First-principles data

Within LAK on r²SCAN geometries, an In atom (bonded to 5 O and 1 H; to 6 O without the defect; 1.80 Å from the defect) at an O vacancy holding one H (charge -1; as H on metal; the missing O was bonded to 2 In, 1 Ga and 1 Zn; nearest metals Zn at 1.6 Å, In at 2.0 Å, In at 2.7 Å, Ga at 3.3 Å and Zn at 3.4 Å) in InGaZnO4 (amorphous, low density, 5.53 g/cm³) (remark: such values missed their lab check, which had only other elements; a learned potential made the glass; metals trap two of the electrons, and in HSE06 such forms are almost never as stable as charge +1; includes a lasting rearrangement of the glass) is found to have a C_Q(¹¹⁵In) of -294 MHz.